Calculated properties

BaIrO5 (space group P-1) / r2SCAN+rVV10 / calculated density: 7.20 g/cc / ΔE vs. competing phases: 125 meV atom⁻¹ / cohesive energy: 4.78 eV/atom
VCr2Cu (space group P4/nmm) / r²SCAN / calculated density: 7.24 g/cc / ΔE vs. competing phases: 31 meV atom⁻¹ / cohesive energy: 3.85 eV/atom / Fermi-level density of states: 0.54 per eV per atom
Sr3As4O12Cl2 (space group P-3) / r2SCAN+rVV10 / average volume per atom: 15.3 Å³/atom
O5RuSr3 (space group C2/c) / r²SCAN / heat of formation: -2.47 eV/atom
Fe2GaY6 (space group Immm), j: 1.0, double counting: fixed, bands: r2scan, kelvin: 600 / r2SCAN+DMFT at 600 K with J = 1 eV and a fixed double counting, paramagnetic / band gap of the paramagnetic state from DMFT: 0.0 eV / largest long-lived local moment along one axis in paramagnetic DMFT: 1.03 Bohr magnetons / maximum instantaneous local moment along a single axis (DMFT): 2.09 Bohr magnetons
Bi2HfNiO6 (space group P21/c) / r2SCAN+U+rVV10 / site magnetic moment (max.): 1.72 Bohr magnetons / magnetization: 0.00 T / ferromagnetic stabilization energy relative to the lowest competing magnetic order: -2 meV per magnetic atom
Au2SiTe3 (space group P-1), no spin / r2SCAN+rVV10 / average volume per atom: 27.5 Å³/atom
BiRuF7 (space group P21) / r2SCAN+rVV10 / calculated density: 5.63 g/cc / ΔE vs. competing phases: -3 meV atom⁻¹ / cohesive energy: 3.99 eV/atom
AuGaHfO3 (space group P-1) / r²SCAN / heat of formation: -2.44 eV/atom
Mn2Se4Ti (space group Cmmm) / HSE / calculated min. direct gap: 0.42 eV
CsFe5S12Zn4 (space group P1) / r²SCAN / average volume per atom: 21.8 Å³/atom
Co3Y2Zn14 (space group R-3m) / r²SCAN / calculated density: 7.47 g/cc / ΔE vs. competing phases: 14 meV atom⁻¹ / cohesive energy: 2.51 eV/atom / Fermi-level density of states: 0.42 per eV per atom
NbPd2Se5Y (space group P21/c) / r2SCAN+rVV10 / average volume per atom: 21.8 Å³/atom
As5NbTi3 (space group C2/m) / r2SCAN+rVV10 / average volume per atom: 18.9 Å³/atom
Sr3Ca2O5 (space group P21/m) / r²SCAN / calculated density: 4.45 g/cc / ΔE vs. competing phases: 27 meV atom⁻¹ / cohesive energy: 5.42 eV/atom
Cs4CuGaTe4 (space group I222) / r2SCAN+rVV10 / magnetic moment: 0.00 μ_B/atom